DFT results

crystal & case & theory & remark & E_rem, lowest value among the sites found, any ligands sourced from the surface [eV] \\
\hline
reconstruction of the clean β-phase Ga2O3 (010) face, after HBr adsorption (5.1 molecules nm⁻²) & removal of one surface atom as GaBr3(g), in-plane supercell area: 1.37 nm2 & HSE06//r2SCAN+rVV10 & not checked against measurements; a rebuilt layer, which a real surface needn't reach; an upper bound & 3.09 \\
initially bare Al(110), after adsorbing 2.2 Cl per nm² & removal of one surface atom as AlCl(g), 0.90 nm² cell & r2SCAN+rVV10 & not checked against measurements; an upper bound & 2.59 \\
O adsorbed on clean Cu(111), coverage 18.2 nm⁻² & removal of one surface atom as Cu(g), in-plane supercell area: 0.66 nm2 & rev-vdW-DF2//r2SCAN+rVV10 & not checked against measurements; a rebuilt layer, which a real surface needn't reach; an upper bound; r2SCAN+rVV10's magnetism here may be an artefact & 3.79 \\
rearranged form of amorphous InGaZnO4 with OH, after replacing 5.2 OH per nm² by Cl & removal of one surface atom as InCl3(g), 1.16 nm² cell & RPBE//r2SCAN+rVV10 & not checked against measurements; a rebuilt layer, which a real surface needn't reach; an upper bound; one patch of a glass that a learned potential made & 3.47 \\